{"compound": "hexagonal LaCu2 (0001) on top of cubic SrO (100), fit 2", "method": "r2SCAN+rVV10", "remark": "this method failed a lab check: work of separation", "interface separation energy [J m-2]": 1.05}
{"compound": "cubic BaSnO3 (110) contacted by face-centered cubic Ag (110), fit 2", "method": "r2SCAN+rVV10 with HSE06 band edges", "remark": "this method failed a lab check: a barrier's change between two metals on one substrate", "electron barrier height [eV]": -0.309, "hole barrier height [eV]": 2.89}
{"compound": "Pmmn TaNi3(010) on F-43m BAs(100), fit 2", "method": "r2SCAN+rVV10 with HSE06 band edges", "remark": "this method failed a lab check: a barrier's change between two metals on one substrate", "electron barrier height [eV]": 1.26, "hole barrier height [eV]": 0.497}
{"compound": "Tl (0001) on ScPO4 (100)", "method": "r2SCAN+rVV10", "remark": "this method failed a lab check: a work of adhesion's change between two substrates", "work of interfacial separation per unit area [J m-2]": 0.390, "Wad (capped at 2γ_metal) [J m-2]": 0.391, "equilibrium contact angle [°]": 99.6}
{"compound": "Ca2MgP2", "space_group": "Cmc2_1", "method": "r²SCAN", "heat of formation [eV/atom]": -1.25}
{"compound": "SnTa in contact with HfSiO4", "method": "r2SCAN with HSE06 band edges", "remark": "a learned potential made the glass; doubtful", "hole barrier height [eV]": 4.11}
{"compound": "hexagonal Y5Ge3 (0001) on top of hexagonal Pt2B (0001)", "method": "r2SCAN+rVV10", "interface separation energy [J m-2]": 3.83, "closest atomic contact across the interface [Å]": 2.55, "work function of Y5Ge3 minus that of Pt2B [eV]": -3.08}
{"compound": "cubic ZnTe (110) on top of rhombohedral double perovskite Ba2BiSbO6 (10-14)", "method": "r2SCAN+rVV10", "interface separation energy [J m-2]": 0.527, "closest atomic contact across the interface [Å]": 1.96, "dipole potential step across the interface [eV]": 1.42}
{"compound": "F-43m ZnSe(110) on P2/c GdTaO4(001)", "method": "r2SCAN+rVV10", "interface separation energy [J m-2]": 0.568, "closest atomic contact across the interface [Å]": 1.96, "dipole potential step across the interface [eV]": 0.523}
{"compound": "orthorhombic CsCuO (100) grown on NaCl-type HoN (100)", "method": "r2SCAN+rVV10 with HSE06 band edges", "remark": "4f levels left out", "valence band offset (CsCuO relative to HoN) [eV]": -0.619, "conduction band offset (CsCuO relative to HoN) [eV]": 0.739}
{"compound": "P6/mmm FeSn(0001) on Pmc21 AlGaN2(010) [wurtzite (10-10)]", "method": "r2SCAN+rVV10 with HSE06 band edges", "remark": "this method failed a lab check: a barrier's change between two metals on one substrate", "electron barrier height [eV]": 2.13, "hole barrier height [eV]": 2.25}
{"compound": "Tl2Ge2O7", "space_group": "Fd-3m", "system": "(331) face", "method": "r²SCAN", "remark": "may be polar", "surface energy γ [J m-2]": 1.19}
{"compound": "cubic ZnTe (111)B grown on cubic Mg2Ge (111), fit 3", "method": "r2SCAN+rVV10 with HSE06 band edges", "valence band offset (ZnTe relative to Mg2Ge) [eV]": -1.16, "conduction band offset (ZnTe relative to Mg2Ge) [eV]": 0.456}
{"compound": "cubic LaS (100) on top of tetragonal Ti5Si4 (001)", "method": "r2SCAN+rVV10", "interface separation energy [J m-2]": 1.59, "closest atomic contact across the interface [Å]": 2.40, "work function of LaS minus that of Ti5Si4 [eV]": -1.60}
{"compound": "Pd/SiGe (100)", "method": "r2SCAN with HSE06 band edges", "electron barrier height [eV]": 0.743, "hole barrier height [eV]": 0.292}
{"compound": "TaN (10-10) (P-6m2) on top of cubic RuAl (110)", "method": "r2SCAN+rVV10", "interface separation energy [J m-2]": 3.18, "closest atomic contact across the interface [Å]": 1.99, "work function of TaN minus that of RuAl [eV]": 0.633}